Computed values

[r2SCAN] Na2SnGeO5 (space group P4/nmm): ΔE_hull = 45 meV atom⁻¹, E_coh = 4.49 eV per atom, ρ = 4.47 g/cc, spin-orbit-corrected formation energy per atom = -1.874 eV per atom
[r2SCAN] CuNi4InSe8 (space group F-43m): spontaneous magnetization = 0.17 T, spin polarization at the Fermi level = 100 %
[r2SCAN] BaGa2Ge2O8 (space group C2/c): average Ba Bader charge = 1.70 e, average Ga Bader charge = 1.98 e, average Ge Bader charge = 2.49 e, average O Bader charge = -1.33 e
[r2SCAN] TaVSi (space group P-62m): optical reflectivity R at 450 nm = 54 %, optical reflectivity R at 550 nm = 58 %, optical reflectivity R at 633 nm = 60 %, optical reflectivity R at 650 nm = 60 %
[r2SCAN] Ba2CmO4 (space group Pbam): m_e* (DOS) = 4.0 m_0, effective density of states in the conduction band at 300 K = 2e+20 cm⁻³, energy separation to the next conduction band of the same spin = 0.11 eV, effective mass of a hole (m*_h) = 4.3 m_0, valence-band density-of-states effective mass = 8.2 m_0, N_v at 300 K = 5.9e+20 cm⁻³
[r2SCAN] HfPdGa2 (space group P4/mmm): L* (CIELAB colour) = 77, color coordinate a* = 1, CIELAB b* = 5, chroma (C*_ab) = 5
[r2SCAN] Ti2NiGa3 (space group Pmm2): average Ti Bader charge = 1.23 e, average Ni Bader charge = -0.75 e, average Ga Bader charge = -0.57 e
[r2SCAN] MgNb2Co3Sb3 (space group Cc): elastic stiffness C11 = 258 GPa, elastic stiffness C12 = 86.3 GPa, elastic stiffness C13 = 93.5 GPa, elastic stiffness C22 = 256 GPa, elastic stiffness C23 = 96.6 GPa, elastic stiffness C33 = 249 GPa
[r2SCAN+rVV10] AsTeSe4 (space group C2/m): bulk modulus = 37 GPa
[r2SCAN] TaMoPd4 (space group Pmmm): shortest Pd–Pd bond length = 2.72 Å, shortest Mo–Pd bond length = 2.76 Å, shortest Ta–Pd bond length = 2.78 Å
[r2SCAN+U] CaCuO2 (space group Pnma): average Ca Bader charge = 1.56 e, average Cu Bader charge = 1.08 e, average O Bader charge = -1.32 e
[r2SCAN] phoenicochroite (Pb2CrO5): elastic stiffness C44 = 3.0 GPa, elastic stiffness C55 = 26.2 GPa, elastic stiffness C66 = 11.8 GPa, elastic stiffness C15 = 4.1 GPa, elastic stiffness C25 = 4.1 GPa, elastic stiffness C35 = -15.2 GPa
[r2SCAN] HfZrTiIr (space group Imm2): formation energy = -0.55 eV per atom
[r2SCAN] Ca3Zn4Sn4 (space group Immm): ρλ product along the least favorable axis = 89.5 ×10⁻¹⁶ Ω m²
[r2SCAN] WMo3 (space group Pm-3n): Drude plasma energy ħΩ_p = 4.64 eV, rms Fermi velocity ⟨v_F²⟩^(1/2) = 5.40 ×10⁵ m/s, λ × ρ_0 = 13.2 ×10⁻¹⁶ Ω m²
[HSE06] Na2ZnCoF6 (space group P2_1/c): calculated band gap = 5.02 eV
[r2SCAN] Ta3Nb4Mo2 (space group C2/m): ρλ product along the least favorable axis = 7.97 ×10⁻¹⁶ Ω m²
[r2SCAN+U] Ni3VSb2(PO4)6 (space group R3): average Ni Bader charge = 1.47 e, average V Bader charge = 2.48 e, average Sb Bader charge = 2.27 e, average P Bader charge = 3.88 e, average O Bader charge = -1.45 e
[r2SCAN] SrFeCoGe2 (space group I-4m2): main component V_zz of the EFG tensor at Sr = -3.10 ×10²¹ V/m², η_Q(Sr) = 0.52, absolute value of the nuclear quadrupole coupling constant of strontium = 22.8 MHz, highest-frequency Sr NQR line = 3.72 MHz, main component V_zz of the EFG tensor at Fe = -1.87 ×10²¹ V/m², η_Q(Fe) = 0.43
[r2SCAN] AlCr2Se4 (space group Fd-3m): mean atomic volume = 21.4 Å3/atom
[r2SCAN shifted to the HSE06 gap] Na2CaHf3O8 (space group R3m): n_∞ = 1.84, ε_∞ = 3.37, n at 589 nm = 1.86, static electronic birefringence = 0.112, Δn(589 nm) = 0.120, Abbe number = 42
[r2SCAN] TlP5 (space group Pmc2_1): electron effective mass along the c axis = 0.61 m_0, conduction-band effective mass along b = 1.2 m_0, electron effective mass along a = 1.3 m_0
[r2SCAN] W6Mo3Cr (space group P21/m): Drude plasma energy ħΩ_p = 5.84 eV, rms Fermi velocity ⟨v_F²⟩^(1/2) = 6.31 ×10⁵ m/s, λ × ρ_0 = 9.68 ×10⁻¹⁶ Ω m², smallest principal plasma frequency = 5.68 eV, ω_p,max = 6.06 eV, figure of merit ρλ along the optimal transport axis = 8.92 ×10⁻¹⁶ Ω m²
[r2SCAN] NiIn10S10 (space group Pbam): formation energy = -0.63 eV per atom
[r2SCAN+U] TiMoF6 (space group C2/m): net spin moment = 0.00 Bohr magnetons per atom
[r2SCAN] MnCu4Au (space group Pmmm): mean atomic volume = 13.1 Å3/atom
[r2SCAN+rVV10] RbCa2Br5 (space group Immm): ΔE_hull = 32 meV atom⁻¹, E_coh = 3.80 eV per atom, ρ = 3.76 g/cc
[r2SCAN] Sr2TiRh4As3 (space group P-4m2): imaginary part of the interband dielectric function at 3 eV = 13, imaginary part of the interband dielectric function at 5 eV = 6.9
[r2SCAN] SrCa2S3 (space group Immm): main component V_zz of the EFG tensor at Sr = -1.79 ×10²¹ V/m², η_Q(Sr) = 0.85, absolute value of the nuclear quadrupole coupling constant of strontium = 13.2 MHz, highest-frequency Sr NQR line = 2.07 MHz, main component V_zz of the EFG tensor at Ca = 0.59 ×10²¹ V/m², η_Q(Ca) = 0.47
[r2SCAN] Pd5CuAs (space group P4/mmm): Drude plasma energy ħΩ_p = 5.25 eV, rms Fermi velocity ⟨v_F²⟩^(1/2) = 6.32 ×10⁵ m/s, λ × ρ_0 = 11.8 ×10⁻¹⁶ Ω m², smallest principal plasma frequency = 5.02 eV, ω_p,max = 5.69 eV, figure of merit ρλ along the optimal transport axis = 9.77 ×10⁻¹⁶ Ω m²
[r2SCAN] Na5TaO5 (space group C2/c): shear modulus μ = 31.9 GPa, Young's modulus of elasticity = 81.6 GPa, Poisson coefficient = 0.28, ρ = 4.09 g/cc, bulk modulus under hydrostatic loading = 61.0 GPa, elastic anisotropy index Aᵁ = 1.1
[HSE06] Hf3CSe3 (space group P21/m): calculated band gap = 0.00 eV